Calculated properties

formula, space group, case, method, result
Ga4Ir3Fe, "Im-3m, no. 229", -, DFT (r2SCAN), formation energy from the elements -0.31 eV per atom
CuMg2, "P4/mmm, no. 123", -, DFT (r2SCAN), density 3.138 g/cm³; avg. NN distance rNN 2.688 Å; cell length a 4.535 Å; unit cell dimension c 2.886 Å; closest interatomic contact involving copper 2.688 Å
C6H6IP, "P21/m, no. 11", at p = 1 GPa, HSE06+D3, calculated minimum direct band gap 3.766 eV
Sn4Ag3ZnBa2, "P-4m2, no. 115", -, PET-OMat-S (machine-learned potential), polycrystalline shear modulus in the Voigt-Reuss-Hill approximation 13.13 GPa; polycrystalline Young's modulus (Hill) 36.05 GPa; C11 71.58 GPa; C12 26.54 GPa; C13 39.94 GPa; C33 71.64 GPa
Te, "Pm-3m, no. 221", at p = 6 GPa, vdW-DF3-opt2, density of states within about 0.2 eV of the Fermi energy 0.504 states/eV per atom; mean Fermi velocity ⟨vF⟩ 16.83 10⁵ m/s
orthorhombic CHN, -, -, GLLB-SC, effective mass of electrons 1.20 m_e
TiSnPtS6, P3m1, +1.6% biaxial strain in the (0001) plane, rev-vdW-DF2, E(ε) − E(0) 5.251 meV per atom; mean biaxial stress (tension positive) 2.561 GPa
Al3Ag4La, "R-3m, no. 166", -, PET-OMat-S (machine-learned potential), polycrystalline shear modulus in the Voigt-Reuss-Hill approximation 23.48 GPa; polycrystalline Young's modulus (Hill) 63.90 GPa; C11 133.5 GPa; C12 67.85 GPa; C13 47.93 GPa; C33 104.6 GPa